Computed values

We ran HSE on a near-interface arsenic vacancy in the Al2O3/In-terminated InAs(001) stack (2.0 Å into the InAs from interface 1, the upper cation-terminated (001) face of InAs against Al2O3, at a site bonded to 4 In) (remark: one site in one model; a nearby site is lower; a lower state of another sort isn't counted; includes a wider rearrangement of the stack; the defect moves or rebonds away from this site; not converged with the cell's size; this method missed its lab check; includes rebonding) and found that its ΔQ between the relaxed geometries of charge states +3 and +1 is 15.8 amu^½ Å.

When a native arsenic interstitial in cubic gallium(III) arsenide (net spin 0 μB at charge +1 and 1 μB at charge 0, in a metastable form at charge +1) is calculated with HISS, the mass-weighted atomic displacement between the relaxed +1 and 0 charge states is 5.09 amu^½ Å and the max. atomic displacement, +1/0 is 0.30 Å.

We ran DD-r²SCAN on technetium replacing zirconium in m-zirconium dioxide (net spin 2 μB at charge -1 and 1 μB at charge -2) (remark: the spin is unsure) and found that its mass-weighted atomic displacement between the relaxed -1 and -2 charge states is 1.49 amu^½ Å and its max. atomic displacement, -1/-2 is 0.12 Å.

When oxygen replacing nitrogen in 2H-aluminum nitride (net spin 0 μB at charge +1 and 1 μB at charge 0) is calculated with HISS (remark: one charge is never the lowest (negative U)), the mass-weighted atomic displacement between the relaxed +1 and 0 charge states is 1.98 amu^½ Å and the max. atomic displacement, +1/0 is 0.24 Å.

We ran r²SCAN on nickel replacing boron in boron nitride (No. 216) (net spin 2 μB at charge -1 and 1 μB at charge -2) and found that its mass-weighted atomic displacement between the relaxed -1 and -2 charge states is 0.71 amu^½ Å and its max. atomic displacement, -1/-2 is 0.07 Å.

We ran r²SCAN on a substitutional cobalt impurity in carbon (No. 227) (net spin 0 μB at charge +1 and 1 μB at charge 0) and found that its mass-weighted atomic displacement between the relaxed +1 and 0 charge states is 0.94 amu^½ Å and its max. atomic displacement, +1/0 is 0.10 Å.

We ran DD-r²SCAN on a native oxygen interstitial in β-gallium(III) oxide (net spin 1 μB at charge -1 and 0 μB at charge -2, in a metastable form at charge -2) (remark: one charge is never the lowest (negative U)) and found that its mass-weighted atomic displacement between the relaxed -1 and -2 charge states is 6.59 amu^½ Å and its max. atomic displacement, -1/-2 is 0.83 Å.

We ran r²SCAN on the complex formed by tungsten replacing hafnium and an oxygen-site vacancy in baddeleyite-type hafnia (on the O site with 3 Hf neighbours at a mean 2.08 Å, net spin 1 μB at charge +3 and 2 μB at charge +2) (remark: the spin is unsure; the pair isn't bound at some charges) and found that its mass-weighted atomic displacement between the relaxed +3 and +2 charge states is 2.14 amu^½ Å and its max. atomic displacement, +3/+2 is 0.13 Å.

We ran HISS on a substitutional iridium impurity in silicon-I (net spin 0 μB at charge +1 and 1 μB at charge 0) and found that its mass-weighted atomic displacement between the relaxed +1 and 0 charge states is 2.19 amu^½ Å and its max. atomic displacement, +1/0 is 0.12 Å.

We ran HSE on nickel replacing germanium in argutite (germania) (net spin 1 μB at charge -1 and 2 μB at charge -2) and found that its mass-weighted atomic displacement between the relaxed -1 and -2 charge states is 1.18 amu^½ Å and its max. atomic displacement, -1/-2 is 0.11 Å.

We ran HISS on interstitial H in 2H-WS2 (P63/mmc) (net spin 0 μB at charge +1 and 1 μB at charge 0, in a metastable form at charge +1) and found that its mass-weighted atomic displacement between the relaxed +1 and 0 charge states is 2.53 amu^½ Å and its max. atomic displacement, +1/0 is 1.14 Å.

We ran HISS on carbon replacing oxygen in α-aluminum oxide (net spin 1 μB at charge +5 and 0 μB at charge +4, in a metastable form at charge +4) (remark: it has rearranged away from the named sites; one charge is never the lowest (negative U); the same atoms are lower as another defect; an unsure charge correction) and found that its mass-weighted atomic displacement between the relaxed +5 and +4 charge states is 2.52 amu^½ Å and its max. atomic displacement, +5/+4 is 0.29 Å.

When the complex formed by aluminum replacing silicon and silicon on the carbon site in 4H-silicon carbide (on the quasi-cubic site of C and the quasi-cubic site of Si, net spin 1 μB at charge 0 and 0 μB at charge -1) is calculated with HISS (remark: the pair isn't bound at some charges), the mass-weighted atomic displacement between the relaxed 0 and -1 charge states is 1.03 amu^½ Å and the max. atomic displacement, 0/-1 is 0.14 Å.

We ran HSE on Si-site In near the a-SiO2/a-InGaZnO4 interface (0.2 Å into the amorphous SiO2 from interface 1, at a site bonded to 4 O) (remark: one site in one model; involves a charge at which the stack's own anions bond to each other; a charge may be bound only by the small cell; this method missed its lab check; includes rebonding) and found that its ΔQ between the relaxed geometries of charge states +1 and 0 is 11.6 amu^½ Å.

When calcium replacing indium in cubic indium(III) oxide (on the In site with 6 O neighbours at a mean 2.18 Å, net spin 2 μB at charge +1 and 1 μB at charge 0) is calculated with HSE (remark: the same atoms are lower as another defect), the mass-weighted atomic displacement between the relaxed +1 and 0 charge states is 3.12 amu^½ Å and the max. atomic displacement, +1/0 is 0.24 Å.

When osmium replacing magnesium in B1 magnesia (net spin 1 μB at charge +1 and 0 μB at charge 0) is calculated with HISS, the mass-weighted atomic displacement between the relaxed +1 and 0 charge states is 1.06 amu^½ Å and the max. atomic displacement, +1/0 is 0.09 Å.

When gold replacing zinc in B4 zinc(II) oxide (net spin 1 μB at charge 0 and 0 μB at charge -1) is calculated with r²SCAN, the mass-weighted atomic displacement between the relaxed 0 and -1 charge states is 3.06 amu^½ Å and the max. atomic displacement, 0/-1 is 0.21 Å.

We ran r²SCAN on the complex formed by indium replacing gallium and a gallium-site vacancy in wurtzite gallium(III) nitride (No. 186) (net spin 3 μB at charge 0 and 2 μB at charge -1) (remark: the spin is unsure) and found that its mass-weighted atomic displacement between the relaxed 0 and -1 charge states is 1.82 amu^½ Å and its max. atomic displacement, 0/-1 is 0.11 Å.

When an arsenic-site vacancy in B3 aluminum arsenide (net spin 0 μB at charge +3 and 1 μB at charge +2) is calculated with DD-r²SCAN (remark: one charge is never the lowest (negative U)), the mass-weighted atomic displacement between the relaxed +3 and +2 charge states is 3.48 amu^½ Å and the max. atomic displacement, +3/+2 is 0.31 Å.

When rhodium replacing hafnium in HZO (No. 7) (net spin 0 μB at charge -1 and 1 μB at charge -2) is calculated with r²SCAN, the mass-weighted atomic displacement between the relaxed -1 and -2 charge states is 3.08 amu^½ Å and the max. atomic displacement, -1/-2 is 0.38 Å.

When P on In's site near the interface of Al2O3 on In-terminated InP(001) (0.9 Å into the InP from interface 1, the upper cation-terminated (001) face of InP against Al2O3, at a site bonded to 2 O + 2 P) is calculated with HSE (remark: one site in one model; a metastable level; includes a wider rearrangement of the stack; a charge may be bound only by the small cell; this method missed its lab check; includes rebonding), the ΔQ between the relaxed geometries of charge states +1 and 0 is 20.7 amu^½ Å.

We ran HSE06+D3(BJ) on an O vacancy near the interface of an amorphous SiO2 layer on a MoS2 monolayer (6.1 Å into the amorphous SiO2 from interface 1, at a site bonded to 2 Si) (remark: one site in one model; a metastable level; this method missed its lab check; includes rebonding) and found that its ΔQ between the relaxed geometries of charge states +1 and 0 is 26.2 amu^½ Å.

When antimony replacing yttrium in bixbyite yttria (on the Y site with 6 O neighbours at a mean 2.28 Å, net spin 0 μB at charge 0 and 1 μB at charge -1, in a metastable form at charge -1) is calculated with r²SCAN (remark: one charge is never the lowest (negative U)), the mass-weighted atomic displacement between the relaxed 0 and -1 charge states is 6.33 amu^½ Å and the max. atomic displacement, 0/-1 is 0.51 Å.

When V_Al near the SiO2/Al0.25Ga0.75N interface on the polar faces of Al0.25Ga0.75N (3.9 Å into the Al0.25Ga0.75N from interface 2, the N face, (000-1), of Al0.25Ga0.75N against SiO2, at a site bonded to 4 N) is calculated with HSE (remark: one site in one model; not converged with the cell's size; this method missed its lab check; includes rebonding), the ΔQ between the relaxed geometries of charge states 0 and -2 is 5.4 amu^½ Å.